Calculations on an O atom (bonded to 1 In and 3 Zn at 1.90 to 2.21 Å) in amorphous 1:3:6 indium-gallium-zinc oxide (quenched structure 8, no defects) with r2SCAN (remark: such values missed their lab check; a learned potential made the glass) yield a ¹⁷O quadrupole coupling C_Q (eQV_zz/h) of -2.65 MHz and an asymmetry parameter of the nuclear quadrupole interaction of 0.78. Calculations on an O atom (bonded to 1 In and 2 Ga; 2.96 Å from the defect) at an O vacancy holding one H (charge +1; as H on metal; the missing O was bonded to 1 In and 2 Ga; nearest metals Ga at 1.8 Å, Ga at 2.0 Å, In at 2.6 Å, In at 3.3 Å and In at 3.3 Å) in a-In-Ga-O (cation ratio In:Ga = 2:1) with LAK on r2SCAN geometries (remark: such values missed their lab check; a learned potential made the glass) yield a ¹⁷O quadrupole coupling C_Q (eQV_zz/h) of 4.60 MHz. Calculations on an O atom (bonded to 2 Ga and 1 Zn; 3.11 Å from the defect) at interstitial H (charge +1; as a hydroxyl; nearest metals Ga at 2.3 Å, Zn at 2.5 Å, In at 2.6 Å, Ga at 3.0 Å and In at 3.2 Å) in amorphous 2:3:1 indium-gallium-zinc oxide with HSE06 on r2SCAN geometries (remark: such values missed their lab check; a learned potential made the glass) yield a ¹⁷O quadrupole coupling C_Q (eQV_zz/h) of 4.93 MHz. With r2SCAN, we obtain for an O atom (bonded to 2 Ga and 1 Zn at 1.84 to 1.93 Å) in a-Ga-Zn-O (cation ratio Ga:Zn = 1:1) (quenched structure 7, no defects) (remark: such values missed their lab check; a learned potential made the glass) a ¹⁷O quadrupole coupling C_Q (eQV_zz/h) of 4.48 MHz and an asymmetry parameter of the nuclear quadrupole interaction of 0.11. With HSE06 on r2SCAN geometries, we obtain for an O atom (bonded to 3 In and 1 Zn; 3.21 Å from the defect) (the higher in coupling of 2 such) at an O vacancy with one H 2.2 Å away (charge -1; as H on metal; the missing O was bonded to 2 In and 1 Zn; the metals nearest to the vacant site are Zn at 1.7 Å, In at 2.0 Å, In at 2.4 Å, Zn at 2.9 Å and Ga at 3.5 Å) in amorphous 2:1:2 indium-gallium-zinc oxide (remark: such values missed their lab check; a learned potential made the glass; metals trap two of the electrons, and in HSE06 such forms are almost never as stable as charge +1) a ¹⁷O quadrupole coupling C_Q (eQV_zz/h) of 2.80 MHz. Calculations on an O atom (bonded to 2 In and 2 Zn; 3.18 Å from the defect) at interstitial H (charge -1; as H on metal; nearest metals In at 1.9 Å, In at 2.0 Å, Zn at 2.5 Å, Zn at 2.8 Å and In at 3.0 Å) in a-In-Zn-O (cation ratio In:Zn = 2:1) with HSE06 on r2SCAN geometries (remark: such values missed their lab check; a learned potential made the glass; usually not the lowest form at this charge; the sign means little, as η is near 1) yield a ¹⁷O quadrupole coupling C_Q (eQV_zz/h) of -1.05 MHz. Calculations on an O atom (bonded to 3 Ga and 1 Zn at 1.88 to 2.20 Å) in a-Ga-Zn-O (cation ratio Ga:Zn = 2:1) (quenched structure 5, no defects) with r2SCAN (remark: such values missed their lab check; a learned potential made the glass) yield a ¹⁷O quadrupole coupling C_Q (eQV_zz/h) of 3.46 MHz and an asymmetry parameter of the nuclear quadrupole interaction of 0.57. Calculations on an O atom (bonded to 3 In and 1 Zn; to 3 In without the defect; 3.62 Å from the defect) at an O vacancy holding two H (charge +2; as one H on metal and a hydroxyl; the missing O was bonded to 2 In and 2 Zn; nearest metals In at 2.1 Å, In at 2.2 Å, Zn at 2.6 Å, Zn at 3.1 Å and Zn at 3.2 Å) in amorphous 2:1:3 indium-gallium-zinc oxide with LAK on r2SCAN geometries (remark: such values missed their lab check; a learned potential made the glass) yield a ¹⁷O quadrupole coupling C_Q (eQV_zz/h) of 1.08 MHz. With r2SCAN, we obtain for an O atom (bonded to 1 Ga and 2 Zn; 2.73 Å from the defect) at interstitial H (charge -1; as H on metal; nearest metals Ga at 1.6 Å, Zn at 2.0 Å, Ga at 3.1 Å, Zn at 3.1 Å and Zn at 3.2 Å) in a-Ga-Zn-O (cation ratio Ga:Zn = 5:1) (remark: such values missed their lab check; a learned potential made the glass; usually not the lowest form at this charge; includes a lasting rearrangement of the glass) a ¹⁷O quadrupole coupling C_Q (eQV_zz/h) of 5.55 MHz and an asymmetry parameter of the nuclear quadrupole interaction of 0.29. With HSE06 on r2SCAN geometries, we obtain for an O atom (bonded to 3 Ga at 1.85 to 2.00 Å) in a-In-Ga-O (cation ratio In:Ga = 1:5) (quenched structure 6, no defects) (remark: such values missed their lab check; a learned potential made the glass) a ¹⁷O quadrupole coupling C_Q (eQV_zz/h) of 5.68 MHz. With r2SCAN, we obtain for an O atom (bonded to 4 Zn; 3.83 Å from the defect) at interstitial H (charge +1; as a hydroxyl; nearest metals Zn at 2.2 Å, Zn at 2.4 Å, Zn at 2.4 Å, Zn at 2.7 Å and In at 2.7 Å) in a-In-Zn-O (cation ratio In:Zn = 1:5) (remark: such values missed their lab check; a learned potential made the glass; includes a lasting rearrangement of the glass; the sign means little, as η is near 1) a ¹⁷O quadrupole coupling C_Q (eQV_zz/h) of 2.98 MHz and an asymmetry parameter of the nuclear quadrupole interaction of 0.92. With LAK on r2SCAN geometries, we obtain for an O atom (bonded to 4 In; 2.69 Å from the defect) at interstitial H (charge -1; as H on metal; nearest metals In at 1.8 Å, In at 1.9 Å, In at 3.0 Å, In at 3.5 Å and Zn at 3.6 Å) in a-In-Zn-O (cation ratio In:Zn = 5:1) (remark: such values missed their lab check; a learned potential made the glass; usually not the lowest form at this charge) a ¹⁷O quadrupole coupling C_Q (eQV_zz/h) of -1.79 MHz. Calculations on an O atom (neighbours Ga at 1.88 Å (which has 4 O), Ga at 1.95 Å (5 O), Ga at 1.96 Å (4 O); 3.83 Å from the defect) at an O vacancy holding one H (charge +1; as H on metal; the missing O was bonded to 2 Ga and 1 Zn; nearest metals Ga at 1.7 Å, Ga at 2.2 Å, Zn at 2.7 Å, Ga at 2.9 Å and Ga at 3.5 Å) in amorphous 1:4:1 indium-gallium-zinc oxide with HSE06 on r2SCAN geometries (remark: such values missed their lab check; a learned potential made the glass) yield a ¹⁷O quadrupole coupling C_Q (eQV_zz/h) of 5.52 MHz and an asymmetry parameter of the nuclear quadrupole interaction of 0.41. Calculations on an O atom (bonded to 2 In and 2 Zn at 1.93 to 2.30 Å) (the lower in coupling of 2 such) in amorphous In-Zn oxide (In:Zn = 1:2) (defect-free, quenched sample 4) with r2SCAN (remark: such values missed their lab check; a learned potential made the glass) yield a ¹⁷O quadrupole coupling C_Q (eQV_zz/h) of 2.08 MHz and an asymmetry parameter of the nuclear quadrupole interaction of 0.52. With HSE06 on r2SCAN geometries, we obtain for an O atom (bonded to 1 In and 2 Ga at 1.84 to 2.15 Å) in a-In-Ga-O (cation ratio In:Ga = 1:1) (quenched structure 5, no defects) (remark: such values missed their lab check; a learned potential made the glass) a ¹⁷O quadrupole coupling C_Q (eQV_zz/h) of 5.47 MHz. Calculations on an O atom (bonded to 3 Ga; 3.52 Å from the defect) at an O vacancy holding two H (charge +2; as one H on metal and a hydroxyl; the missing O was bonded to 3 Ga; nearest metals Ga at 2.0 Å, Ga at 2.1 Å, Ga at 2.3 Å, Ga at 2.8 Å and Ga at 3.1 Å) in amorphous In-Ga oxide (In:Ga = 1:2) with HSE06 on r2SCAN geometries (remark: such values missed their lab check; a learned potential made the glass) yield a ¹⁷O quadrupole coupling C_Q (eQV_zz/h) of 6.55 MHz. Calculations on an O atom (bonded to 1 In and 2 Ga; 2.65 Å from the defect) at interstitial H (charge +1; as a hydroxyl; nearest metals Zn at 2.3 Å, Zn at 2.5 Å, Ga at 2.7 Å, Ga at 3.0 Å and In at 3.0 Å) in amorphous InGaZnO4 (cooled at 270 K/ps) with LAK on r2SCAN geometries (remark: such values missed their lab check; a learned potential made the glass) yield a ¹⁷O quadrupole coupling C_Q (eQV_zz/h) of 4.02 MHz. Calculations on an O atom (bonded to 1 In and 3 Zn; 2.86 Å from the defect) at an O vacancy holding one H (charge +1; as H on metal; the missing O was bonded to 1 In and 3 Zn; nearest metals Zn at 1.8 Å, Zn at 1.8 Å, Zn at 2.0 Å, In at 2.4 Å and Ga at 3.6 Å) in amorphous 1:1:4 indium-gallium-zinc oxide with HSE06 on r2SCAN geometries (remark: such values missed their lab check; a learned potential made the glass) yield a ¹⁷O quadrupole coupling C_Q (eQV_zz/h) of -1.82 MHz. Calculations on an O atom (bonded to 4 In; 3.86 Å from the defect) at interstitial H (charge -1; as a hydroxyl; nearest metals In at 2.6 Å, In at 2.7 Å, In at 2.7 Å, In at 2.9 Å and In at 2.9 Å) in amorphous In2O3 with LAK on r2SCAN geometries (remark: such values missed their lab check; a learned potential made the glass; metals trap two of the electrons, and in HSE06 such forms are almost never as stable as charge +1; includes a lasting rearrangement of the glass) yield a ¹⁷O quadrupole coupling C_Q (eQV_zz/h) of 1.29 MHz. With r2SCAN, we obtain for an O atom (bonded to 3 In and 1 Zn; 3.27 Å from the defect) at interstitial H (charge -1; as a hydroxyl; nearest metals In at 2.6 Å, Zn at 2.8 Å, In at 2.8 Å, In at 2.9 Å and In at 3.0 Å) in amorphous 3:1:1 indium-gallium-zinc oxide (remark: such values missed their lab check; a learned potential made the glass; it may ionize in a larger cell; metals trap two of the electrons, and in HSE06 such forms are almost never as stable as charge +1; includes a lasting rearrangement of the glass) a ¹⁷O quadrupole coupling C_Q (eQV_zz/h) of -2.11 MHz and an asymmetry parameter of the nuclear quadrupole interaction of 0.38. Calculations on an O atom (bonded to 1 Ga and 3 Zn at 1.90 to 2.15 Å) in a-Ga-Zn-O (cation ratio Ga:Zn = 1:5) (quenched structure 7, no defects) with r2SCAN (remark: such values missed their lab check; a learned potential made the glass; the sign means little, as η is near 1) yield a ¹⁷O quadrupole coupling C_Q (eQV_zz/h) of 2.83 MHz and an asymmetry parameter of the nuclear quadrupole interaction of 0.93. Calculations on an O atom (bonded to 3 In and 1 Zn; 2.92 Å from the defect) at interstitial H (charge +1; as a hydroxyl; nearest metals In at 2.4 Å, In at 2.6 Å, Ga at 3.0 Å, In at 3.1 Å and In at 3.3 Å) in amorphous 3:2:1 indium-gallium-zinc oxide with r2SCAN (remark: such values missed their lab check; a learned potential made the glass) yield a ¹⁷O quadrupole coupling C_Q (eQV_zz/h) of 1.74 MHz and an asymmetry parameter of the nuclear quadrupole interaction of 0.88. With r2SCAN, we obtain for an O atom (bonded to 2 In and 1 Ga; 2.57 Å from the defect) at an O vacancy holding one H (charge -1; as H on metal; the missing O was bonded to 2 In and 1 Ga; nearest metals Zn at 1.6 Å, Ga at 1.7 Å, In at 2.3 Å, In at 2.5 Å and In at 3.7 Å) in amorphous 1:2:1 indium-gallium-zinc oxide (remark: such values missed their lab check; a learned potential made the glass; metals trap two of the electrons, and in HSE06 such forms are almost never as stable as charge +1) a ¹⁷O quadrupole coupling C_Q (eQV_zz/h) of -3.64 MHz and an asymmetry parameter of the nuclear quadrupole interaction of 0.66. Calculations on an O atom (bonded to 1 Ga and 2 Zn; 3.49 Å from the defect) at an O vacancy (charge 0; the missing O was bonded to 1 In, 1 Ga and 1 Zn; nearest metals Ga at 1.7 Å, Zn at 1.9 Å, In at 2.4 Å, Zn at 3.0 Å and Zn at 3.5 Å) in amorphous 4:2:3 indium-gallium-zinc oxide with r2SCAN (remark: such values missed their lab check; a learned potential made the glass) yield a ¹⁷O quadrupole coupling C_Q (eQV_zz/h) of 3.40 MHz and an asymmetry parameter of the nuclear quadrupole interaction of 0.72. With LAK on r2SCAN geometries, we obtain for an O atom (bonded to 2 In and 1 Zn; 3.12 Å from the defect) at interstitial H (charge +1; as a hydroxyl; nearest metals Ga at 2.6 Å, In at 2.6 Å, In at 2.8 Å, In at 3.0 Å and In at 3.3 Å) in amorphous 4:1:1 indium-gallium-zinc oxide (remark: such values missed their lab check; a learned potential made the glass; the structure isn't a minimum in HSE06; includes a lasting rearrangement of the glass) a ¹⁷O quadrupole coupling C_Q (eQV_zz/h) of 3.98 MHz. With HSE06 on r2SCAN geometries, we obtain for an O atom (bonded to 2 Ga and 1 Zn; 2.88 Å from the defect) at interstitial H (charge -1; as a hydroxyl; nearest metals Ga at 2.3 Å, Zn at 2.5 Å, Zn at 3.0 Å, In at 3.2 Å and Zn at 3.4 Å) in amorphous 1:3:2 indium-gallium-zinc oxide (remark: such values missed their lab check; a learned potential made the glass; metals trap two of the electrons, and in HSE06 such forms are almost never as stable as charge +1) a ¹⁷O quadrupole coupling C_Q (eQV_zz/h) of 5.15 MHz.